First-principles data

RPBE ΔSCF on r2SCAN+rVV10 geometries predicts that a C atom (in CO; bonded to O, and to 2 Mo of the surface) of reacted Mo(CO)6 (split into C5MoO5 (on Mo and O) and CO (on Mo)) on Mo(110), with half a layer of O in threefold hollows (2×1) (coverage 0.89 per nm²) (remark: not checked against measurements; other products may be lower) has a chemical shift ΔEb of the C 1s photoelectron line after adding the work function of the surface without adsorbates, taking C attached to O and Mo in gas-phase Mo hexacarbonyl as zero of -3.06 eV.
r2SCAN ΔSCF on r2SCAN+rVV10 geometries predicts that a C atom (in C4H10AlO; bonded to 3 H and Al) of the adsorbed product of the step O-H* + AlMe2(OiPr) → O-AlMe(OiPr)* + CH4 on α-cristobalite SiO2(101) with 4.9 single silanols per nm² (coverage 0.61 per nm²) (remark: not checked against measurements; the product may have lower forms) has a C 1s core-level shift (CLS) referenced to C coordinated by 3 H and Al in the free Al(CH3)2(OiPr) molecule of -0.50 eV, an initial-state part of the C 1s shift (relative to C bonded to 3 H and Al in gaseous AlMe2(OiPr)) of 0.02 eV and a final-state (screening) part of the C 1s shift (relative to C bonded to 3 H and Al in gaseous AlMe2(OiPr)) of -0.52 eV.
PBEsol ΔSCF on r2SCAN+rVV10 geometries predicts that a C atom (in C2H6In; bonded to 3 H and In; one of 2 alike) of the adsorbed product of the step InMe3 → InMe2* + Me* on adsorbate-free Rh(111) (adsorbed at an areal density of 1.01/nm²) (remark: not checked against measurements; the product may have lower forms) has a ΔEB(C 1s) relative to gas-phase TMIn (C bound to 3 H and In), with Φ of the adsorbate-free surface added to the adsorbate's EB of -1.31 eV.
PBEsol ΔSCF on r2SCAN+rVV10 geometries predicts that a C atom (in C2H6AlO3; bonded to 3 H and Al) of the adsorbed product of the step O-AlMe2* + O3 → O-AlMe(CH2-OOOH)* (earlier: AlMe3 monomer binds at O-H and loses Me as CH4) on hydroxylated alpha-phase Al2O3 (0001) with 15.3 × 10¹⁴ bridging OH groups per cm² (adsorbed at an areal density of 0.73/nm²) (remark: not checked against measurements; the product may have lower forms) has a C 1s binding energy shift relative to C bonded to 3 H and Al in gas-phase trimethylaluminum of -2.00 eV.
r2SCAN ΔSCF on r2SCAN+rVV10 geometries gives a C atom (in C2H6N; bonded to 3 H and N; one of 2 alike) of the adsorbed product of the step SiMe3(NMe2) → SiMe3* + NMe2* on bare Ge(100), with buckled dimers (p(2×2)) (coverage 0.78 per nm²) (remark: not checked against measurements; the product may have lower forms) a C 1s binding energy shift vs. C bound to 3 H and N in gas-phase DMATMS of -1.35 eV, a C 1s XPS binding energy shift due to initial-state effects, relative to C attached to 3 H and N in N-(trimethylsilyl)dimethylamine (TMSDMA) vapor of 0.52 eV and a final-state (relaxation) part of the C 1s binding-energy shift vs C bound to 3 H and one N in gaseous (dimethylamino)trimethylsilane of -1.87 eV.
RPBE ΔSCF on r2SCAN+rVV10 geometries gives a C atom (bonded to F, and to 2 Ni and 2 Al of the surface) of intact adsorbed CF on bare NiAl (110) substrate (adsorbed at an areal density of 1.08/nm²) (remark: not checked against measurements; at best metastable, as a reacted form is lower) a C 1s binding energy shift relative to C bonded to 4 H in gas-phase CH4, with the work function of the adsorbate-free surface added of -1.73 eV.
RPBE ΔSCF on r2SCAN+rVV10 geometries predicts that a C atom (bonded to 3 F and C) of intact adsorbed CF3COOH on bare NiSi(010), in the setting Pnma, whose b is the shortest axis (coverage 0.89 per nm²) (remark: not checked against measurements; the thin slab distorts; the surface is metastable, as it has a lower form; at best metastable, as a reacted form is lower) has a vacuum-referenced C 1s binding-energy shift (work function of the adsorbate-free surface added) vs. gas-phase CF3COOH (C bonded to 3 F and C) of -2.69 eV.
PBEsol ΔSCF on r2SCAN+rVV10 geometries predicts that a C atom (bonded to H and 2 C; one of 3 alike) of intact adsorbed pyridine on unpassivated silicon (100) in the p(2×2) tilted-dimer structure (adsorbed at an areal density of 0.85/nm²) (remark: not checked against measurements; less sure, as electrons probably drifted into a level that the hole pulls down) has a core-level C 1s binding-energy shift (relative to C bonded to H and 2 C in gaseous pyridine, 1.39 and 1.39 Å from its heavy neighbours) of -0.38 eV.